{"compound": "InGa5P4As2", "space_group": "Cm", "method": "r2SCAN", "calculated energy band gap [eV]": 1.23}
{"compound": "rock salt MgSe", "space_group": "Fm-3m", "method": "r2SCAN", "V/N [Å³/atom]": 20.4}
{"compound": "BaGa3", "space_group": "P6_3/mmc", "system": "(10-11) facet, 14.5 Å thick", "method": "r2SCAN+D3(BJ)", "WF [eV]": 3.57}
{"compound": "ZnSiO3", "space_group": "Pnma", "system": "neutral missing silicon atom (V_Si), periodic cell with 40 atoms", "method": "HSE06", "net magnetic moment of the simulation cell (spin only) [μ_B]": 4, "largest single-site spin moment (m_max) [μ_B]": 0.338}
{"compound": "HoRh2B2C", "space_group": "I4/mmm", "system": "(100) facet, 3.7 Å thick", "method": "PBEsol+SOC", "remark": "not the ground state", "calculated energy band gap [eV]": 0.00}
{"compound": "TaW4Ge2Si8", "space_group": "I4/mmm", "system": "Ga substituting for Ge, 25% Ga", "method": "LDA", "density of states N(E) averaged over approximately E_F ± 0.4 eV [states/eV per atom]": 0.200}
{"compound": "BaCrS3", "space_group": "P6_3/mmc", "system": "(10-10) facet, 17.1 Å thick", "method": "PBEsol", "net magnetization [μB per atom]": 0.36}
{"compound": "MnPbTeO6", "space_group": "P312", "method": "PBEsol+SOC", "remark": "not the ground state", "largest single-site spin moment (m_max) [μ_B]": 2.657, "maximum absolute site-resolved orbital moment m_orb [μ_B]": 0.025}
{"compound": "MgAu4Zn2Al", "space_group": "R-3m", "system": "(10-10) facet, 3.9 Å thick", "method": "r2SCAN", "density of states N(E) averaged over approximately E_F ± 0.2 eV [states/eV per atom]": 0.305}
{"compound": "Cs2CaCd2Te4", "space_group": "C2/m", "system": "neutral calcium-on-cadmium antisite defect (Ca_Cd), 36-atom supercell, elemental reference states", "method": "r2SCAN", "E_f [eV]": -1.98}
{"compound": "MgSc3Pt2", "space_group": "Pmc2_1", "system": "neutral magnesium-on-platinum antisite defect (Mg_Pt) (next to 4 Mg and 5 Sc), periodic cell with 24 atoms", "method": "r2SCAN", "mean outward relaxation of the nearest neighbours around the defect [Å]": 0.129, "largest displacement of a host atom [Å]": 0.331}
{"compound": "Ba3HfSn2O9", "space_group": "P-3m1", "system": "Ge substituting for Sn, 1 in 6", "method": "evGW0@r2SCAN", "calculated widest band gap in the vicinity of the Fermi level [eV]": 4.582, "calculated occupied-unoccupied gap [eV]": 4.582}